Re3Se4Cl [P-1], gap: G0W0, wavelength: 589, thickness: 500; G0W0@r2SCAN; calculated G0W0 band gap to which the spectrum is shifted: 1.92 eV; vs observed: optical gap = 1.48 eV (indirect, exfoliated multilayer flakes)